DFT results

| Formula | Space group | Case | Theory | Remark | Result |
|---|---|---|---|---|---|
| Al1 N6 Sc2 Y3 | Cm, No. 8 | - | MACE-MPA-0 (machine-learned potential) | - | modulus of rigidity (Hill average) 86.45 GPa; Young's modulus (Voigt–Reuss–Hill average) 222.4 GPa; Poisson's ratio νH in the Hill approximation 0.286; aggregate compressional wave velocity VP 7.574 km s⁻¹; polycrystalline shear wave velocity 4.143 km s⁻¹; θD^el 587.3 K |
| Al1 Ga1 Zn1 | P4mm, No. 99 | - | PET-MAD-S 1.6 (machine-learned potential) | doubtful: it relaxed to a cell whose proportions differ from the given one's by over 8% | modulus of rigidity (Hill average) 18.17 GPa; Young's modulus (Voigt–Reuss–Hill average) 49.96 GPa; elastic stiffness coefficient c11 80.02 GPa; elastic stiffness coefficient c12 60.24 GPa; elastic stiffness coefficient c13 50.19 GPa; elastic stiffness coefficient c33 124.7 GPa |
| La2ScAlO6 | P21/c | - | MACE-MPA-0 (machine-learned potential) | - | modulus of rigidity (Hill average) 90.83 GPa; Young's modulus (Voigt–Reuss–Hill average) 231.8 GPa |
| Al1 As1 Ga1 Sb1 | P3m1, No. 156 | - | DFT (PBE) | doubtful | modulus of rigidity (Hill average) 28.03 GPa; Young's modulus (Voigt–Reuss–Hill average) 71.34 GPa; elastic stiffness coefficient c11 88.01 GPa; elastic stiffness coefficient c12 40.38 GPa; elastic stiffness coefficient c13 24.01 GPa; elastic stiffness coefficient c33 118.5 GPa |
| Cr1 Mn2 Te3 | C2/m, No. 12 | - | MACE-MPA-0 (machine-learned potential) | - | modulus of rigidity (Hill average) 21.29 GPa; Young's modulus (Voigt–Reuss–Hill average) 54.67 GPa |
| CsCl-type RhIn | Pm-3m | - | MACE-MPA-0 (machine-learned potential) | - | modulus of rigidity (Hill average) 46.77 GPa; Young's modulus (Voigt–Reuss–Hill average) 126.5 GPa; elastic stiffness coefficient c11 172.8 GPa; elastic stiffness coefficient c12 127.1 GPa; elastic stiffness coefficient c44 75.26 GPa; Poisson's ratio νH in the Hill approximation 0.352 |
| Cd1 Pb1 Pt1 | P-43m, No. 215 | - | SevenNet-l3i5 (machine-learned potential) | - | modulus of rigidity (Hill average) 14.64 GPa; Young's modulus (Voigt–Reuss–Hill average) 40.99 GPa; maximum zone-centre phonon frequency ω_max of the modelled cell 119.4 cm-1; energy relative to the ordered F-43m structure 37.55 meV/atom |
| Cu7 Ni1 | Cmmm, No. 65 | - | EAM (force field) | - | modulus of rigidity (Hill average) 54.30 GPa; Young's modulus (Voigt–Reuss–Hill average) 143.8 GPa |
| Ge1 Ru2 Si1 | P21/m, No. 11 | - | PET-OMat-S (machine-learned potential) | - | modulus of rigidity (Hill average) 87.99 GPa; Young's modulus (Voigt–Reuss–Hill average) 229.1 GPa; Poisson's ratio νH in the Hill approximation 0.302; aggregate compressional wave velocity VP 5.946 km s⁻¹; polycrystalline shear wave velocity 3.167 km s⁻¹; θD^el 433.7 K |
| B2 Co1 Pd1 | P21/m, No. 11 | - | PET-OMat-S (machine-learned potential) | - | modulus of rigidity (Hill average) 76.04 GPa; Young's modulus (Voigt–Reuss–Hill average) 205.5 GPa; Poisson's ratio νH in the Hill approximation 0.351; aggregate compressional wave velocity VP 6.278 km s⁻¹; polycrystalline shear wave velocity 3.007 km s⁻¹; θD^el 479.9 K |
| Li1 O6 Rb1 Ta2 | Fm-3m, No. 225 | at 2.5 GPa | DFT (PBEsol) | - | modulus of rigidity (Hill average) 125.4 GPa; Young's modulus (Voigt–Reuss–Hill average) 315.4 GPa; elastic stiffness coefficient c11 477.9 GPa; elastic stiffness coefficient c12 85.58 GPa; elastic stiffness coefficient c44 92.26 GPa |
| ZrTiCo2P2 | P-4m2 | - | PET-OMat-S+D3(BJ) (machine-learned potential) | - | modulus of rigidity (Hill average) 104.5 GPa; Young's modulus (Voigt–Reuss–Hill average) 264.4 GPa; elastic stiffness coefficient c11 329.2 GPa; elastic stiffness coefficient c12 117.7 GPa; elastic stiffness coefficient c13 113.9 GPa; elastic stiffness coefficient c33 335.2 GPa |